Calculated properties

Formula, Symmetry, Case, Theory, Remark, Result
pristine (0001) facet of Re, -, "ordered monolayer of the amine C6H7N (R-NH2 → RNH2*, R = phenyl), 3.81 molecules per nm², 2 per cell", rev-vdW-DF2, "this kind of calculation missed its lab check; not every molecule is bonded to the surface; a ring has leant over, and binds through its carbons", "monolayer thickness (from the uncoated surface's top atom to the molecules', not counting H) 4.5 Å"
gaseous MnCp(OH), -, name: (cyclopentadienyl)(hydroxo)manganese, binary-encounter-Bethe (BEB) theory on G0W0 levels//ωB97X-D3(BJ), not checked against measurements, "electron-impact ionization rate coefficient (Maxwellian electrons, kT = 2 eV) 6.3e-16 m³/s; electron-impact ionization rate coefficient (Maxwellian electrons, kT = 3 eV) 4.3e-15 m³/s; electron-impact ionization rate coefficient (Maxwellian electrons, kT = 5 eV) 2.5e-14 m³/s; electron-impact ionization rate coefficient (Maxwellian electrons, kT = 10 eV) 1.2e-13 m³/s"
zircon-type ZrSiO₄, -, "complex formed by a fluorine-on-oxygen substitution and the zirconium vacancy, charge -1, atom: Si with 3 O at 1.60 to 1.61 Å and 1 F at 1.62 Å, 1.6 Å from the defect", DFT (r2SCAN), -, Bader charge of Si (ground state) 3.19 e; change in the Bader charge of Si (from the perfect crystal) 0.00 e
amorphous oxide with a metal composition of In:Ga:Zn = 3:1:1, -, "O atom (bonded to 4 In at 2.09 to 2.31 Å), defect-free, quenched sample 7", r2SCAN with semicore states, such values missed their lab check; a learned potential made the glass, quadrupole coupling C_Q of ¹⁷O -1.81 MHz
amorphous In-Ga oxide (In:Ga = 1:1), -, "O atom (bonded to 3 In; 2.74 Å from the defect) at an O vacancy with one H 3.4 Å away (charge -1; as H on metal; the missing O was bonded to 3 In and 1 Ga; the metals nearest to the vacant site are In at 1.5 Å, In at 2.0 Å, Ga at 2.2 Å, In at 3.3 Å and Ga at 3.6 Å)", DFT (r2SCAN), "such values missed their lab check; a learned potential made the glass; metals trap two of the electrons, and in HSE06 such forms are almost never as stable as charge +1", quadrupole coupling C_Q of ¹⁷O 4.96 MHz; field-gradient asymmetry η 0.17
bare wurtzite ZnO(10-10), -, "ligand transfer O* + GeF4 → O-GeF3* + F*, which hands F to a top Zn atom (originally bonded to 3 O), 1.34 nm² cell", transition-state theory on r2SCAN+rVV10, not checked against measurements; a higher saddle may lie on the way; the saddle covers only a later part of the step, "log10 of the rate constant of crossing the barrier in s⁻¹ (from the adsorbed state, 150 °C) 3.2; log10 of the rate constant of crossing the barrier in s⁻¹ (from the adsorbed state, 250 °C) 4.9; log10 of the rate constant of crossing the barrier in s⁻¹ (from the adsorbed state, 350 °C) 6.0"
product complex (PC) for the ligand exchange Pt(CH₃)₂F₄(g) + Al(CH₃)₃(g) → Pt(CH₃)₃F₃(g) + Al(CH₃)₂F(g), -, singlet, PW6B95-D3(BJ)//ωB97X-D3(BJ), not checked against measurements, enthalpy at 298 K relative to the separated reactants -387.1 kJ/mol
amorphous HfO2 between W(110) electrodes with 6.2 more O per nm², -, added O atom (bonded to 3 W at 2.11 to 2.26 Å and 2 Hf at 2.41 to 2.43 Å; 1.4 Å outside the electrode's outer plane) at interstitial O (1.4 Å outside the electrode's outer plane) in a stack, LAK ΔSCF on r2SCAN geometries, "atoms' shifts narrowly missed their lab check; one small model of the interface; the stack has a lower, rebuilt form; the oxide's binding energies are probably too high", "core-level O 1s binding energy (from the Fermi level, calibrated to one measured line) 531.07 eV"
zinc(II) selenide, -, "complex formed by a lithium-on-zinc substitution and the selenium vacancy, charge -1, C3v symmetry, atom: the defect's Li, with 3 Se as neighbours", DFT (r2SCAN), the structure may be metastable in r2SCAN, "single-atom (Einstein) wavenumber (stiffest axis, with all other atoms held) 366 cm-1; single-atom (Einstein) wavenumber (middle axis, with all other atoms held) 366 cm-1; single-atom (Einstein) wavenumber (softest axis, with all other atoms held) 207 cm-1"
phosphosilicate glass with one P to eight Si (modelled as Si32P4O74), -, "reaction P-O + HBr → P-Br + H-O of one molecule with one P-O bond, at one 1.55 Å bond picked as typical, with the attacked P bonded to 4 O, and the leaving O to 1 P and 1 Si at an angle of 152° to the bond", r2SCAN on r2SCAN+rVV10 geometries, the same calculation in r2SCAN+rVV10 missed its lab check on reaction energies; the glass is a bond-switching model, "reaction energy (from the free gas and the empty glass, negative if favourable) 1.55 eV"
bare Ni(111), -, "ordered monolayer of the thiol C11H22S (R-SH → RS* + ½ H2, R = undec-10-enyl)", rev-vdW-DF2, "not checked against measurements; a small difference, which magnifies errors", "reaction energy per added molecule (on going from 3.85 to 4.81 per nm², negative if favourable) -2.4 eV; reaction energy per added molecule (on going from 4.81 to 5.50 per nm², negative if favourable) -2.9 eV"
HfZrO4, Cmmm, Pt on Zr's site, DD-RSH-CAM, "spin-orbit coupling matters here, and is left out; less sure for a partly filled d or f shell", transition level above valence band (+2/0) 1.35 eV; transition level below conduction band (+2/0) 5.17 eV; transition level above valence band (-2/-4) 4.91 eV; transition level below conduction band (-2/-4) 1.61 eV
O vacancy complexed with added sulfur near the interface of a HfO₂ film with its Si(001) substrate, -, "0.3 Å into the amorphous HfO2 from interface 1, the upper (001) face of Si against HfO2", TASK, one site in one model; includes a wider rearrangement of the stack; the same calculation in HSE06 missed its lab check, transition level above valence band of Si (+2/0) 0.35 eV
pristine tantalum (110) substrate, -, "surface Ta atom (bonded to 10 Ta, and to F and Mo of the adsorbate; 0.1 Å above the adsorbate-free surface's top heavy atom; one of 2 alike) beside reacted MoF6 (split into F4Mo (on Ta) and 2 × F (on Ta)), coverage 0.81 per nm²", RPBE ΔSCF on r2SCAN+rVV10 geometries, "its lab check passed, but had no case like this; other products may be lower", "core-level Ta 4f7/2 binding energy (from the Fermi level, calibrated to one measured line) 22.10 eV; core-level Ta 4f7/2 binding-energy shift (relative to the substrate's own line) 0.53 eV"
Mo3Si, Pm-3n, "interstitial B, most stable site, B next to 1 Si and 4 Mo, B taken from α-rhombohedral B", DFT (r2SCAN), not checked against measurements, solution energy (without zero-point energy) 3.44 eV
4H-SiC, P63mc, "Si on C's site next to interstitial H, on the quasi-cubic site of C, net spin 0 μB at charge +1 and 1 μB at charge 0, in a metastable form at charge 0", DFT (r2SCAN), one charge is never the lowest (negative U); such values missed their lab check, "relaxation energy (charge +1, from the geometry of charge 0) 0.68 eV; Huang Rhys factor (charge +1, from the geometry of charge 0) 7.6; effective phonon energy (charge +1, along the +1/0 configuration coordinate) 86 meV; relaxation energy (charge 0, from the geometry of charge +1) 0.51 eV; Huang Rhys factor (charge 0, from the geometry of charge +1) 7.3; effective phonon energy (charge 0, along the +1/0 configuration coordinate) 63 meV"
amorphous In-Ga-Zn oxide (In:Ga:Zn = 2:3:1), -, "O atom (bonded to 1 In and 2 Ga; 3.07 Å from the defect) at an O vacancy (charge +2; the missing O was bonded to 2 Ga and 1 Zn; nearest metals Zn at 2.2 Å, In at 2.5 Å, Ga at 2.7 Å, Ga at 3.0 Å and Zn at 3.2 Å)", LAK on r2SCAN geometries, such values missed their lab check; a learned potential made the glass, quadrupole coupling C_Q of ¹⁷O 5.65 MHz
amorphous ternary oxide containing gallium and zinc in a mole ratio of 1 to 1, -, "Zn atom (neighbours O at 1.87, 1.94 and 1.96 Å; nearest metal Zn at 2.85 Å; 2.32 Å from the defect) at interstitial H (charge +1; as a hydroxyl; nearest metals Zn at 2.3 Å, Zn at 2.3 Å, Ga at 2.4 Å, Zn at 2.5 Å and Ga at 3.0 Å)", LAK on r2SCAN geometries, such values missed their lab check; a learned potential made the glass, quadrupole coupling C_Q of ⁶⁷Zn 50.7 MHz; field-gradient asymmetry η 0.55
cubic BAs, F-43m, "Be on B's site next to interstitial H, charge 0, Cs symmetry, local vibrational mode: the 3rd highest of 5", DFT (r2SCAN), may lie within the host's longitudinal optical band, "share of the mode's kinetic energy (on the defect's Be) 0.43; share of the mode's kinetic energy (on a nearby B, the higher in share of 2 such) 0.08; share of the mode's kinetic energy (on a nearby B, the lower in share of 2 such) 0.08; share of the mode's kinetic energy (on the defect's H) 0.05; angle of the motion from a ⟨110⟩ direction (for the defect's Be) 0 degrees"
cubic iridium, "Fm3̄m, #225", "brittle cleavage along a (111) sheet of In solutes occupying Ir lattice sites, 3.91 In per nm² or 1 per 4 primitive cells of the plane, neutral cell, cut between atomic planes 2.22 Å apart", DFT (r2SCAN), -, rigid separation energy (at a rigid opening of 0.25 Å) 0.490 J/m²; rigid separation energy (at a rigid opening of 0.45 Å) 1.203 J/m²; rigid separation energy (at a rigid opening of 0.65 Å) 1.922 J/m²; rigid separation energy (at a rigid opening of 0.9 Å) 2.685 J/m²; rigid separation energy (at a rigid opening of 1.4 Å) 3.672 J/m²; rigid separation energy (at a rigid opening of 2.2 Å) 4.307 J/m²
a parallel bilayer of MgBr2 on SnSe2 midway between AbC AbC and AbC BcA stacking, -, "sites lettered from the bottom, anions in capitals, strained to a common lattice", rev-vdW-DF2, not checked against measurements; sensitive to the choice of valence shells, energy relative to AbC AbC stacking 14.73 meV per unit cell; interlayer spacing between the facing atomic planes 3.336 Å
interstitial B at the coincidence interface of tetragonal MoSi2(110) with N-terminated wurtzite AlN(000-1), -, "one solute atom per 0.71 nm², matched at 4:9 surface cells, rotated by 0.1°, AlN strained by -2.8% and -3.1%", DFT (r2SCAN), "this method missed its lab check; an idealized interface, with no sites tried inside the AlN; the fracture surfaces are metastable; the conductor would break within itself first", Rice-Wang change in the work of separation per solute atom (negative if embrittling) (solute on the MoSi2 fracture surface) -0.32 eV; change in the work of separation per area (solute on the MoSi2 fracture surface) -0.07 J/m²
amorphous oxide with a metal composition of In:Ga:Zn = 3:2:1, -, "O atom (bonded to 2 In and 2 Ga; 3.07 Å from the defect) at an O vacancy (charge 0; the missing O was bonded to 1 In, 1 Ga and 1 Zn; nearest metals Zn at 1.6 Å, Ga at 1.6 Å, In at 2.2 Å, Ga at 3.2 Å and Ga at 3.7 Å)", HSE06 on r2SCAN geometries, such values missed their lab check; a learned potential made the glass, quadrupole coupling C_Q of ¹⁷O 2.79 MHz
amorphous InGaZnO₄ (a-InGaZnO₄), -, "O atom (neighbours Ga at 1.84 Å (which has 4 O), In at 2.12 Å (5 O), In at 2.16 Å (5 O); 3.27 Å from the defect) at an O vacancy with one H 3.4 Å away (charge -1; as H on metal; the missing O was bonded to 3 In and 1 Ga; the metals nearest to the vacant site are Ga at 1.5 Å, Zn at 1.9 Å, Ga at 2.2 Å, Zn at 3.2 Å and Ga at 3.3 Å)", HSE06 ΔSCF on r2SCAN geometries, "not checked against measurements; a learned potential made the glass; metals trap two of the electrons, and in HSE06 such forms are almost never as stable as charge +1; without the cell's charged background, about 0.2 eV higher per unit of positive charge", core-level O 1s binding-energy shift (relative to its element's mean in the defect-free film) -0.06 eV
non-crystalline HfF₄, -, "ligand transfer F* + HBr → Br* + HF, which hands Br to a top Hf atom (originally bonded to 6 F), 1.39 nm² cell", r2SCAN+rVV10, one site of one small amorphous model, Bader charge of the reacting F atom at the transition state -0.69 e; Bader charge of the reacting Hf atom at the transition state 2.86 e; Bader charge of the reacting H atom at the transition state 0.40 e; Bader charge of the reacting Br atom at the transition state -0.33 e
polar-oriented GaN with Si₃N₄ overlayers, -, Si atom (bonded to 3 N at 1.73 to 1.77 Å and 1 Si at 2.38 Å; 1.4 Å from the defect's centre; 5.7 Å into the amorphous Si3N4 from the interface at the N face (000-1) of GaN) at an N vacancy (charge +1; 5.3 Å into the amorphous Si3N4 from the interface at the N face (000-1) of GaN) in a stack, PBEsol ΔSCF on HSE06 geometries, atoms' shifts narrowly missed their lab check; one small model of the interface; includes a wider rearrangement of the stack; atoms move off their sites; a bond of the stack has broken; the frozen core made Si's shifts 12% too large in test molecules, core-level Si 2p binding-energy shift (relative to the same atom without the defect) -0.34 eV; initial-state part of the Si 2p shift (relative to the same atom without the defect) -0.02 eV; final-state (screening) part of the Si 2p shift (relative to the same atom without the defect) -0.32 eV
baddeleyite (zirconium dioxide), -, "complex formed by a silicon-on-zirconium substitution and an oxygen interstitial, charge +1, spin 1/2, about C1 symmetry, nucleus: O with 1 O at 1.32 Å, 1 Si at 1.85 Å and 1 Zr at 2.71 Å, part of the defect and with the most spin", DD-PBE0 on HSE06 geometries, "the sign means little, as η is near 1", quadrupole coupling eQVzz/h of ¹⁷O 12.1 MHz
tetragonal niobium trialuminide, "I4/mmm, #139", "vacancy-mediated sodium diffusion, on Al's site, paired with a vacancy of Al, rich limits set by the pure elements or spontaneous vacancies, ignoring other compounds", RPBE on r2SCAN geometries, the same calculation in r2SCAN missed its lab check; an upper bound; diffusion in real samples may be far faster, activation energy of diffusion with equilibrium vacancies (Nb-rich) 2.80 eV; activation energy of diffusion with equilibrium vacancies (Al-rich) 3.36 eV
SiH₃SiH₂ adsorbed on the (110) face of molybdenum already covered with 2.3 cyclopentadienyl ligands per square nanometer, -, 1.75 nm² cell, rev-vdW-DF2, this method missed its lab check on clean surfaces; an adsorbate has partly split; an adsorbed state may be short-lived, formation energy (against SiH4(g) and H2(g)) -3.63 eV
PH₃ on the bare silver (111) surface, -, "coverage 0.87 per nm², intact", r2SCAN+rVV10, -, net Bader charge on the adsorbate 0.14 e; work function change on adsorption -0.61 eV
cubic trinickel silicide, "Pm3̄m, #221", "molybdenum-on-nickel substitution, rich limits set by the pure elements or spontaneous vacancies, ignoring other compounds", RPBE on r2SCAN geometries, not checked against measurements, "solution energy (Ni-rich, Mo from bulk Mo) 1.48 eV; solution energy (Si-rich, Mo from bulk Mo) 0.92 eV"
"GeH₃–SiH₃ + H2O (aqueous Ge–Si cleavage assisted by H₃PO₄, SiGe cluster model)", -, "3 further explicit waters, etchant at 1 mol/L, direct path with no adduct", ωB97M-V/SMD//B3LYP-D4, this method missed its lab check, "electronic energy of the reactant complex relative to the separated reactants -22.8 kJ/mol; electronic energy of the transition state relative to the separated reactants (Ge-O forms, Ge-Si breaks and 2 H transfers) 156.3 kJ/mol; electronic energy of the product complex relative to the separated reactants -14.7 kJ/mol"